DFT results

Cu substituting for Ge in GeF2 (P212121) (1 in 8) was studied in DSH, where its calculated occupied-unoccupied gap equals 6.579 eV, its total spin moment per cell equals 1 Bohr magnetons and its maximum spin magnetic moment on a single atom equals 0.913 Bohr magnetons.

Within hybrid DFT (HSE06), a neutral vacant O site (Va_O) (site 1 of 3) in RbO₄Br (No. 62) (48-atom simulation cell) is found to have an average nearest-neighbor outward relaxation at the defect site of -0.061 Å and a largest host-atom relaxation distance of 0.320 Å.

ordered In₀.₈Al₀.₂N(100) surface (No. 119) (d_slab = 5.1 Å) was studied in DFT (PBEsol) (remark: doubtful: the cells may differ in a second way, such as a distortion that only some of them made, so their differences needn't come from the stated change), where its calculated electronic band gap equals 0.43 eV.

Within DD-r2SCANH, neutral H in an interstitial position (Hᵢ) in UBaSi₂O₈ (No. 63) (24-atom simulation cell) is found to have a calculated largest energy gap near the Fermi level of 5.470 eV, a calculated occupied-unoccupied gap of 5.470 eV and a total spin moment per cell of 1 Bohr magnetons.